DFT results

Crystal	Symmetry	Method	ΔHf [eV/atom]
Ni₂PdSe₄	Fd-3m	DFT (r2SCAN)	-0.35
K₃Li₂PbF₉	P-3m1	DFT (r2SCAN)	-2.78
Ag₃In	I4/mmm	DFT (r2SCAN)	-0.04
Cs₂PbV₃F₁₂	C2/m	r2SCAN+U	-3.09
D-type Tm₂S₃	-	DFT (r2SCAN)	-2.39
La₆AlSi₂	Immm	DFT (r2SCAN)	-0.49
BaIrZn2Al	P4/mmm	DFT (r2SCAN)	-0.50
V₆MoCr	Cmmm	DFT (r2SCAN)	-0.02
Rb₂PrSmSe₄	P2/m	r2SCAN+rVV10	-2.02
Mg₃Pd₂Al₇	R-3m	DFT (r2SCAN)	-0.30
YbPu(PO₄)₂	C2	DFT (r2SCAN)	-3.08
Pd₄Cu₇Au	P-3m1	DFT (r2SCAN)	-0.08
Nb₃Mo₂Rh	Cmmm	DFT (r2SCAN)	-0.24
Ba₂Rh₂Sb	C2/c	r2SCAN+rVV10	-0.63
LaScCu₂	R-3m	DFT (r2SCAN)	-0.15
VRuPt₃	C2/m	DFT (r2SCAN)	-0.32
SrLaAg₂	Amm2	DFT (r2SCAN)	-0.25
Rb₂Li₂RhO₄	C2/m	DFT (r2SCAN)	-1.49
ζ-Ti₄N₃	-	DFT (r2SCAN)	-1.75
Bi₆CrO₁₂	R-3	DFT (r2SCAN)	-1.31
La₆Ge₂SbSe₃	C2/m	r2SCAN+rVV10	-1.76
CsTl2AsO4	Imm2	DFT (r2SCAN)	-1.38
Ba2AuAs	R3m	r2SCAN+rVV10	-1.03
SrHfPt₂Al	I-4m2	DFT (r2SCAN)	-1.00
SrPdInGa	R3m	DFT (r2SCAN)	-0.62
NaAcPdO3	Immm	DFT (r2SCAN)	-2.12
CaPd₄Ga₂Al	R-3m	DFT (r2SCAN)	-0.74
KNa2TlCl4	P2/m	r2SCAN+rVV10	-1.92
LaTh₂PuS₄	P2/m	DFT (r2SCAN)	-2.16
C₃H₁₅Mo₃N₃S₄	P-1	r2SCAN+rVV10	-0.39
C₃H₇FeN₂O₂S	P-1	r2SCAN+rVV10	-0.21
Ti2Mn2CoRhGe2	P-4m2	DFT (r2SCAN)	-0.42